First-principles data

At the PBEsol level, monoclinic HfZr$_{2}$Cr$_{2}$N$_{5}$ (hafnium zirconium chromium nitride) in #12 shows a min. optical phonon freq. at Γ (imag. as negative) of 136.6 cm-1.

According to PBEsol, Cr$_{V}$ in B2 RuV (12.5% Cr doping) has an average DOS within approximately ±0.4 eV of the Fermi level of 1.453 states/eV per atom, a spin polarization P close to the Fermi level of 18.42 %, a total magnetization of the cell of 4.339 Bohr magnetons and a highest spin moment of any atom of 2.372 Bohr magnetons.

At the PBEsol level, Ta$_{Zr}$ (site 2 of 2) in triclinic Y$_{4}$Zr$_{3}$O$_{12}$ (yttrium zirconium oxide) in #2 (substituted fraction x = 1/6) shows a total magnetization of the cell of 1 Bohr magnetons and a highest spin moment of any atom of 0.255 Bohr magnetons.

At the SevenNet-0 (machine-learned potential) level, monoclinic MgPbPd$_{4}$SnY in #12 shows a S-wave velocity of the polycrystalline material of 1.278 km s⁻¹ and an elastic-constant Debye temperature T$_{D}$ of 161.4 K.

Experimentally, undoped O2Pb (β, P42/mnm) has an optical gap of 1.7 eV. At the HSE06 level, Pt$_{Pb}$ in alpha-O$_{2}$Pb (substituted fraction x = 1/8) shows a theoretical max. energy gap near E$_{F}$ of 0.217 eV and a theoretical energy gap between occupied and unoccupied states of 0.106 eV.

According to LDA, a rhombohedral Co-Sn compound Co$_{3}$Sn$_{4}$(10$\bar{1}$1) slab in #166 (t$_{film}$ = 10.3 Å) (remark: doubtful: it includes the strain energy of another functional's geometry) has a surface energy σ of 1.3 J m-2.

According to PBEsol, Se substituting for N in δ-WN in P-6m2 (1 in 18) has an average DOS within approximately ±0.4 eV of the Fermi level of 0.503 states/eV per atom.

At the PBEsol level, tetragonal Ge$_{2}$SeSn$_{2}$Te$_{3}$ in #99 shows an average volume per atom of 27 Å³ per atom.

According to PBEsol, Si$_{Sb}$ in tetragonal BaCdFSb in #129 (12.5% Si doping) (remark: doubtful) has a total magnetization of the cell of 0.293 Bohr magnetons and a highest spin moment of any atom of 0.037 Bohr magnetons.

According to r2SCAN, orthorhombic Mg$_{2}$NiS$_{4}$ (magnesium nickel sulfide) in #65 has an average volume per atom of 18 Å³ per atom.

At the LDA level, Hf$_{Y}$ in hexagonal Y-Ni-Zn compound YNi$_{2}$Zn$_{3}$ in #191 (substituted fraction x = 1/6) (remark: doubtful: it includes the strain energy of another functional's geometry) shows a substitution energy E$_{sub}$ of 0.6 eV.

According to rVV10, Pb$_{Ag}$ in monoclinic AgCNO in #11 (substituted fraction x = 1/8) has a total magnetization of the cell of 0.992 Bohr magnetons and a highest spin moment of any atom of 0.172 Bohr magnetons.